PBEsol predicts that a (11-20)-oriented slab of CaZrP2 (about 9 Å thick (on the ordered crystal's own axes), with Ba for the outermost Ca) has a calculated band gap of 0.0 eV.

HSE06 predicts that a neutral indium monovacancy (V_In) in Sc2InS4 in I4_1/amd, No. 141 (28-atom cell) has a density of states within about 0.4 eV of the Fermi level of 0.130 states/eV per atom.

LDA gives Si substituting for B in HZn2BO4 in P21 (25% Si) a net spin moment of the cell of 1 μB and a largest spin moment on one atom of 0.580 μB.

HSE06 gives Ba substituting for Rb (site 1 of 2) in Rb2GeF6 in P63mc (1 in 8) a lattice constant a of 6.042 Å, a lattice constant c of 9.734 Å, a mean distance from the doped site to its 12 nearest neighbours of 2.974 Å and a change in volume per atom of -0.408 %.